Computed values

* CdSnZnO3 (P4mm): LDA+U calculated band gap Eg 0.00 eV
* InGaAlP3 (Imm2): HSE06 hybrid DFT calculated band gap Eg 2.21 eV